Computed values

- monoclinic elemental silicon in C2/m, pressure: 10 GPa: PET-MAD-S 1.6 (machine-learned potential) (remark: doubtful) enthalpy relative to the Pm-3m structure 1.23 meV/atom
- orthorhombic strontium tin oxide in Imma, pressure: 2.5 GPa: rigid-ion Morse (force field) enthalpy relative to the Pm-3m structure -5.15 meV/atom